DFT (r2SCAN) run on Be2 S1 Se1 in I-42d, #122, at 10 GPa finished: V/N = 14.4 Å^3/atom
SevenNet-0 (machine-learned potential) run on Al3 Ga2 N3 P2 in R3m, #160, at 7.5 GPa (remark: doubtful: it relaxed to a cell whose proportions differ from the given one's by over 8%) finished: V/N = 13.2 Å^3/atom